{"compound": "Si: the Si(001) surface with 1 B, 1 P and 3 H added, and 1 Si removed, structure 754ccd", "method": "r2SCAN", "energy relative to the initial configuration [eV]": -1.43}